- aqueous [Bi(C$_{2}$O$_{4}$)$_{2}$(H$_{2}$O)$_{3}$]⁻ ion, distorted pentagonal bipyramidal, singlet, ligand bound by 4 carboxyl O; ligand, in any protonation state: oxalate: B3LYP-D4/C-PCM with no outer waters shortest bond length from Bi to the ligand's carboxyl O 2.280 Å, longest bond length from Bi to the ligand's carboxyl O 2.399 Å, shortest bond length from Bi to water 2.662 Å, longest bond length from Bi to water 2.682 Å